Computed values

## AlCl3 adsorbed on GaN(0001), with H on three in four of the top Ga atoms, coverage 0.95 per nm², intact
r2SCAN+rVV10 results
remark: partly dissociated, with a bond stretched by over 18%; the slab has an unscreened polarization field; a bond of the surface opens
min. d(Cl–Ga), adsorbate Cl to surface Ga: 2.30 angstrom
min. d(Al–H), adsorbate Al to surface H: 1.69 angstrom
largest-magnitude change in Al-Cl bond length on adsorption (signed): 0.378 angstrom

## HCl on bare beta-Ga2O3(010), non-dissociative adsorption, θ = 0.73 nm⁻²
r2SCAN+rVV10 results
remark: the surface is metastable, as it has a lower form; at best metastable, as a reacted form is lower in r2SCAN+rVV10
min. d(Cl–Ga), adsorbate Cl to surface Ga: 2.72 angstrom
largest-magnitude change in Cl-H bond length on adsorption (signed): 0.007 angstrom